First-principles data

Crystal	Space group	Case	Method	Remark	Result
clean (2×1)-reconstructed Si₀.₇₅Ge₀.₂₅(001) under −1.0% epitaxial strain, matched to Si	-	reaction B (adatom) + Si (top layer) → B (top layer) + Si (adatom) (an adatom's exchange into the top layer), cell cross-section 2.36 nm² parallel to the surface	HSE06-D3(BJ)//r2SCAN+rVV10	not checked against measurements; one random arrangement of the alloy	reaction energy -0.32 eV; reaction energy (to the product, at the best site found) -0.60 eV
a free-standing (011) film of 4 cation layers cut from polar orthorhombic (Pmn21) HfO2	-	indexed on a 3.4 × 5.1 × 3.8 Å cell, bare, faces named by its polarization as cut	r2SCAN+rVV10	not checked against measurements; the film left that phase as it relaxed, and what it became depends on the search	mean bond length of O bound to 2 cations (at the polarization's positive face) 1.98 Å; mean Bader charge of O bound to 2 cations (at the polarization's positive face) -1.22 e; mean bond length of O bound to 3 cations (at the polarization's positive face) 2.13 Å; mean Bader charge of O bound to 3 cations (at the polarization's positive face) -1.33 e; mean bond length of O bound to 4 cations (at the polarization's positive face) 2.19 Å; mean Bader charge of O bound to 4 cations (at the polarization's positive face) -1.36 e
amorphous Ga-Zn oxide (Ga:Zn = 1:1)	-	O atom (bonded to 2 Ga and 1 Zn at 1.79 to 1.95 Å), defect-free, quenched sample 1	LAK on r2SCAN geometries	such values missed their lab check; a learned potential made the glass	quadrupole coupling C_Q of ¹⁷O 4.86 MHz
CHCCHC(ads) → CCHCC(ads) + H(ads) on the Ru(101̄5) surface	-	-	harmonic transition-state theory on optB88-vdW//rev-vdW-DF2	the same calculation in rev-vdW-DF2 missed its lab check on barriers	log10 of the forward rate constant in s⁻¹ (200 °C) 6.0; log10 of the forward rate constant in s⁻¹ (300 °C) 7.4; log10 of the forward rate constant in s⁻¹ (400 °C) 8.3; log10 of the backward rate constant in s⁻¹ (300 °C, per site at unit coverages) 5.9
one Ni atom on free-standing pristine monolayer 1T-PtSe2	-	-	RPBE on r2SCAN+rVV10 geometries	the same calculation in r2SCAN+rVV10 missed its lab check	binding energy (at its deepest site, against the free atom, positive if bound) 2.06 eV
aqueous oxidation of the Si-Si bond of SiH3-SiH3 (a cluster model of silicon) by H2O2 with HCl	-	one-step oxidation by 1 molar preassociated etchant with 3 added explicit waters	ωB97M-V/C-PCM//B3LYP-D4	this method missed its lab check	Gibbs energy of the reactant complex relative to the separated reactants (25 °C) 38.9 kJ/mol; Gibbs energy of the transition state relative to the separated reactants (2 Si-O bonds form, Si-Si breaks, O-O breaks and H transfer, 25 °C) 140.9 kJ/mol; Gibbs energy of the product complex relative to the separated reactants (25 °C) -484.5 kJ/mol
one Ni atom on free-standing pristine monolayer 1H-MoTe2	-	-	rev-vdW-DF2 on r2SCAN+rVV10 geometries	not checked against measurements	barrier to pass through the sheet from where it lands 0.30 eV
CH₃NH₂* → CH₃NH* + H* on the Si-terminated tetragonal MoSi₂(112) surface	-	-	harmonic transition-state theory on optB88-vdW//rev-vdW-DF2	the same calculation in rev-vdW-DF2 missed its lab check on barriers	log10 of the forward rate constant in s⁻¹ (200 °C) 5.0; log10 of the forward rate constant in s⁻¹ (300 °C) 6.3; log10 of the forward rate constant in s⁻¹ (400 °C) 7.3; log10 of the backward rate constant in s⁻¹ (300 °C, per site at unit coverages) -0.3; log10 of the reaction probability per collision from the gas (300 °C) -0.3
gas-phase ion-pair formation e⁻ + SnH2(OMe2) → SnH2⁻ + Me2O⁺ + e⁻	-	-	B2GP-PLYP-D3(BJ)//ωB97X-D3(BJ)	not checked against measurements	thermochemical threshold energy at 0 K 9.39 eV
the reaction Co(CH3NC(CH3)NCH2)* → Co* + CH3NC(CH3)NCH2* on Co(0001)	-	-	harmonic transition-state theory on optB88-vdW//rev-vdW-DF2	the same calculation in rev-vdW-DF2 missed its lab check on barriers	log10 of the forward rate constant in s⁻¹ (200 °C) 6.9; log10 of the forward rate constant in s⁻¹ (300 °C) 7.8; log10 of the forward rate constant in s⁻¹ (400 °C) 8.5; log10 of the backward rate constant in s⁻¹ (300 °C, per site at unit coverages) 10.1
Al(CH3CH(CH2)CH3)Cl2 adsorbed on Al/Co-terminated CoAl(110)	-	-	detailed balance with unit sticking on r2SCAN+rVV10//rev-vdW-DF2	the same calculation in rev-vdW-DF2 missed its lab check on binding energies; some starts fell apart, so it may be short-lived; the slab's lower magnetic state isn't used	log10 of the desorption rate constant in s⁻¹ (200 °C) -5.0; log10 of the desorption rate constant in s⁻¹ (300 °C) -1.1; log10 of the desorption rate constant in s⁻¹ (400 °C) 1.7
α-cristobalite SiO2(101) with 4.9 single silanols per nm²	-	reaction O-WF5* + BEt3 → O-WEtF4* + BEt2F (ligand swap with a co-reactant; following O-H* + WF6 → O-WF5* + HF; the grafted W is bonded to one O of the surface), 1.63 nm² cell	transition-state theory on HSE06-D3(BJ)//r2SCAN+rVV10	not checked against measurements	log10 of the rate constant of crossing the barrier in s⁻¹ (from the adsorbed state, 100 °C) -8.4; log10 of the rate constant of crossing the barrier in s⁻¹ (from the adsorbed state, 200 °C) -4.3; log10 of the rate constant of crossing the barrier in s⁻¹ (from the adsorbed state, 300 °C) -1.6; log10 of the rate constant of crossing the barrier in s⁻¹ (from the adsorbed state, 400 °C) 0.2
the reaction AlH3(N(CH3)3)* → AlH3* + N(CH3)3* on Al/Ni-terminated NiAl(110) precovered with 22.4 Ni per nm²	-	0.94 nm² cell	harmonic transition-state theory on optB88-vdW//rev-vdW-DF2	the same calculation in rev-vdW-DF2 missed its lab check on clean surfaces' barriers; the barrier may be far too high, as the path may not begin at the reactant's lowest pose; only an estimate, as no saddle converged; may be too fast, as any rise to the separated fragments isn't counted	log10 of the reaction probability per collision from the gas (300 °C) 0.0
gaseous SnMe2(NH2)2⁻	-	doublet, anion of: diamidodimethyltin	ωB97X-D3(BJ)	the ion is at best metastable	zero-point energy 3.231 eV
wurtzite GaN	-	nitrogen-site germanium, total magnetization (μB): 2 for q = +1, 1 for q = 0	DD-r2SCAN	-	mass-weighted displacement ΔQ between the charge states (+1/0) 1.62 amu^½ Å; largest displacement of an atom between the charge states (+1/0) 0.10 Å
amorphous In-Ga-Zn oxide (In:Ga:Zn = 1:3:2)	-	O atom (bonded to 1 In and 2 Ga; 3.20 Å from the defect) at an O vacancy holding one H (charge +1; as H on metal; the missing O was bonded to 2 In and 1 Ga; nearest metals Ga at 1.8 Å, In at 2.1 Å, In at 2.2 Å, Ga at 3.1 Å and Ga at 3.2 Å)	DFT-r2SCAN	not checked against measurements; a learned potential made the glass; without the cell's charged background, about 0.2 eV higher per unit of positive charge; with the core hole its sign may differ	initial-state O 1s binding-energy shift (relative to its element's mean in the defect-free film) 0.50 eV; initial-state O 1s binding-energy shift (relative to the same atom without the defect) 0.11 eV
OSG (SiCOH) with a Si-CH₂-Si to Si-O-Si ratio of 1:3 (Si₃₂C₁₆O₄₈H₃₂ cell)	-	one Ar atom, bottleneck in one cell, ring of 8 Si + 3 C + 5 O, center 1.76 Å from the closest atom of the pristine glass, closest contact d(Ar–H) = 2.32 Å	PBE0-D3(BJ) on r2SCAN+rVV10 geometries	not checked against measurements; the glass is a bond-switching model	barrier to permeation (highest point of the easiest path through the glass, relative to the free gas) 0.61 eV; barrier to diffusion (highest point of the easiest path through the glass, relative to the lowest site) 0.80 eV
rutile GeO2	P42/mnm	Al on Ge's site next to a vacancy of O, charge -1, atom: Al with 5 O at 1.78 to 1.86 Å, part of the defect	PBEsol ΔSCF on r2SCAN geometries	such values missed their lab check, which had only other elements	core-level Al 2p binding-energy shift (relative to Al on Ge's site at charge -1) 0.24 eV
diamond cubic Si	Fd-3m	interstitial H, charge -1, C3v symmetry, local vibrational mode: the 2nd highest of 2, a bend or wag of H across its bond to Si, 2-fold degenerate	DFT-r2SCAN	may depend on the cell's size and k-points	isotope shift of the harmonic wavenumber (D in place of the defect's H) -205.8 cm-1; harmonic H/D wavenumber ratio (D in place of the defect's H) 1.377
LiRuIn₂	Fm3̄m, no. 225	-	r2SCAN + SOC	not checked against measurements	Fermi surface area summed over both spins 30.5 Å⁻²; mean Fermi velocity 7.36 ×10⁵ m/s; density of states at the Fermi level 0.481 states/(eV atom)
PtAl₂	Fm3̄m, no. 225	H bound to the Al vacancy	PBEsol on rescaled r2SCAN geometries	not checked against measurements	log10 of the vacancies per host atom needed to trap half of the H (100 °C) -8.1; log10 of the vacancies per host atom needed to trap half of the H (400 °C) -4.7; log10 of the vacancies per host atom needed to trap half of the H (800 °C) -3.1
the reaction MoH(CO)* → Mo(CO)* + H* on Mo(110)	-	-	r2SCAN+rVV10//rev-vdW-DF2	the same calculation in rev-vdW-DF2 missed its lab check	activation barrier from the adsorbed reactant 0.46 eV
bare TiN(100)	-	surface Ti atom (bonded to 5 N, and to O of the adsorbate; 0.1 Å below the adsorbate-free surface's top heavy atom; one of 4 alike) beside intact adsorbed W(CO)6, coverage 0.86 per nm²	r2SCAN on r2SCAN+rVV10 geometries	-	Bader charge of Ti (ground state) 1.87 e; Bader charge of Ti (with the core hole, counting its charge) 1.50 e; range of the initial-state Ti 2p3/2 shifts over the like atoms (highest less lowest) 0.07 eV
amorphous InGaZnO4 of low density (5.24 g/cm³)	-	O atom (neighbours Zn at 1.95 Å (which has 4 O), Zn at 1.98 Å (4 O), In at 2.09 Å (5 O), In at 2.24 Å (6 O)), defect-free, quenched sample 6	DFT-r2SCAN	not checked against measurements; a learned potential made the glass	initial-state O 1s binding-energy shift (relative to its element's mean in the defect-free film) -0.07 eV